Calculated properties

## Cu11Au7Si2 (Cm, No. 8), (22-3) face
r2SCAN results
specific surface energy: 1.2 J/m²

## pyrochlore lanthanum dititanate (Fd-3m, No. 227), (331) face
r2SCAN results
specific surface energy: 0.9 J/m²

## V6TcRu (I4/mmm), (105) surface
r2SCAN results
specific surface energy: 3.4 J/m²

## W3TeSe5 (Cm, No. 8), (010) face
r2SCAN+rVV10 results
specific surface energy: 1.3 J/m²